When HfTiSi in P-62m is calculated with PBEsol, the density of states within about 0.2 eV of the Fermi level is 0.520 states/eV per atom, the shear modulus (Hill average) is 94.39 GPa, the Young's modulus (Hill average) is 234.8 GPa, the elastic constant C11 is 281.8 GPa, the elastic constant C12 is 80.35 GPa and the elastic constant C13 is 111.8 GPa.
We ran PBEsol on Ru2HfB2 in I4/mmm and found that its density of states within about 0.2 eV of the Fermi level is 0.615 states/eV per atom, its shear modulus (Hill average) is 97.29 GPa, its Young's modulus (Hill average) is 259.6 GPa, its elastic constant C11 is 348.9 GPa, its elastic constant C12 is 205.7 GPa and its elastic constant C13 is 219.6 GPa.
When MoVNb2 in Fm-3m is calculated with r2SCAN, the density of states within about 0.2 eV of the Fermi level is 1.250 states/eV per atom, the mean Fermi velocity is 4.962 10⁵ m/s, the Drude plasma energy (mean over directions) is 7.989 eV and the resistivity times mean free path, ρλ (mean over directions) is 4.711 10⁻¹⁶ Ω m².
When ordered Sc2P0.5As0.5Bi in P2/m (P = 0.5 GPa) is calculated with HSEsol+SOC, the density of states within about 0.2 eV of the Fermi level is 0.191 states/eV per atom.